gaseous ClF2, name: chlorine difluoride | ωB97X-D3(BJ) | harmonic wavenumber (mode 1 of 3 in ascending order) 263 cm-1 | harmonic wavenumber (mode 2 of 3 in ascending order) 584 cm-1 | harmonic wavenumber (mode 3 of 3 in ascending order) 593 cm-1
gaseous SiCl2(NCMe), name: (acetonitrile)dichlorosilicon | binary-encounter-Bethe (BEB) theory on Hartree-Fock orbitals with an ωB97M-V threshold (remark: not checked against measurements) | peak total electron-impact ionization cross section 15.8 Å² | electron energy at the peak of the ionization cross section 68 eV